Calculated properties

CdZn7Se8 in F-43m by a search for surface states (r2SCAN) → theoretical band gap narrowing due to unoccupied surface states 0.00 eV, theoretical in-gap extent of occupied surface states above the bulk VBM 0.01 eV, theoretical energy range of the band gap covered by surface states 0.01 eV
Ag2CdO4 in I41/amd by a search for surface states (r2SCAN) → theoretical band gap narrowing due to unoccupied surface states 0.00 eV, theoretical in-gap extent of occupied surface states above the bulk VBM 0.20 eV, theoretical energy range of the band gap covered by surface states 0.20 eV
ZnAl2P2S in P3m1 by a search for surface states (r2SCAN) → theoretical band gap narrowing due to unoccupied surface states 0.39 eV, theoretical in-gap extent of occupied surface states above the bulk VBM 0.06 eV, theoretical energy range of the band gap covered by surface states 0.45 eV